Computed values

GGA-PBEsol gives Ba2RuTaO6 (P4/mmm) a density of states within about 0.4 eV of the Fermi level of 0.307 states/eV per atom, a spin polarisation near the Fermi level of -19.36 % and a largest spin moment on one atom of 0.701 μB.
rVV10 predicts that a neutral H_{i} center in trigonal TaWSe3Te (P3m1) (24-atom simulation cell) has a density of states within about 0.4 eV of the Fermi level of 0.321 states/eV per atom.
LDA (VWN) gives a neutral In-on-P antisite in rock-salt InP (Fm-3m) (32-atom cell) a density of states within about 0.4 eV of the Fermi level of 0.394 states/eV per atom.
GGA-PBEsol gives rhombohedral VCo2Ni (R-3m) a density of states within about 0.4 eV of the Fermi level of 0.861 states/eV per atom, a spin polarisation near the Fermi level of -14.23 % and a largest spin moment on one atom of 0.371 μB.
r²SCAN predicts that a neutral La_{Cu} center in tetragonal LaCu2Ge2 (I4/mmm) (25-atom simulation cell) has a density of states within about 0.4 eV of the Fermi level of 0.276 states/eV per atom.
optB86b-vdW predicts that trigonal Ge2PbC3 (P3m1) has a density of states within about 0.4 eV of the Fermi level of 0.209 states/eV per atom.
r²SCAN predicts that Ge substituting for Al in CuGaAl4O8 (F-43m) (1 in 8) has a density of states within about 0.4 eV of the Fermi level of 0.065 states/eV per atom.
GGA-PBE predicts that AgCuNiSn (Pmm2) has a density of states within about 0.4 eV of the Fermi level of 0.436 states/eV per atom.
r²SCAN predicts that Ga substituting for Ge (next to 4 Ge) in SnGe3 (P3m1) (1 in 27) has a density of states within about 0.4 eV of the Fermi level of 0.099 states/eV per atom.
r²SCAN predicts that tetragonal Li4RhH4 (I4/m) has a density of states within about 0.4 eV of the Fermi level of 0.130 states/eV per atom.
PBE+D3(BJ) predicts that a neutral V_{Mo} center (site 2 of 2) in trigonal Mo2Ta2S7Se (P3m1) (36-atom simulation cell) has a density of states within about 0.4 eV of the Fermi level of 0.395 states/eV per atom.
revPBE gives Sn substituting for Al (site 2 of 3) in TiNbAl6 (Cmmm) (16.7% Sn) a density of states within about 0.4 eV of the Fermi level of 0.284 states/eV per atom.